First-principles data

* single oxygen vacancy near the interface between (100)-oriented orthorhombic Hf0.5Zr0.5O2 and the amorphous SiO2 beneath it, 1.9 Å deep in the a-SiO2 layer measured from interface 1, bonded to 2 Si: HSE (remark: one site in one model; the defect moves or rebonds away from this site; a nearby site is lower; a lower state of another sort isn't counted; not converged with the cell's size; this method missed its lab check) transition level above valence band of orthorhombic Hf0.5Zr0.5O2 (+2/0) 2.43 eV, transition level below conduction band of orthorhombic Hf0.5Zr0.5O2 (+2/0) 3.13 eV, transition level above valence band of amorphous SiO2 (+2/0) 2.95 eV, transition level below conduction band of amorphous SiO2 (+2/0) 4.52 eV